First-principles data

1. P diffusion within the Σ5 symmetric tilt grain boundary with (310) boundary plane and [001] tilt axis in fcc Ir: PBEsol (remark: the same calculation in r2SCAN missed its lab check) segregation energy from its most stable site in bulk Ir (negative if bound) -2.26 eV